First-principles data

the gas-phase reaction BiCl2(OSiMe3) → BiCl2 + OSiMe3 by PBE0-D3(BJ) => Bi-O bond length to the leaving ligand in the reactant 2.010 angstrom, overall Wiberg-Mayer bond order between the leaving ligand and the rest of the complex 0.80, relaxed stretching force constant of the bond being broken 318 N/m, QTAIM charge of the leaving ligand in the reactant -0.58 e, electronic dissociation energy to unrelaxed fragments 345 kJ/mol
gas-phase reaction Bi(OMe)3 → Bi(OMe)2 + OMe by PBE0-D3(BJ) => Bi-O bond length to the leaving ligand in the reactant 2.053 angstrom, overall Wiberg-Mayer bond order between the leaving ligand and the rest of the complex 0.74, relaxed stretching force constant of the bond being broken 268 N/m, QTAIM charge of the leaving ligand in the reactant -0.60 e, electronic dissociation energy to unrelaxed fragments 294 kJ/mol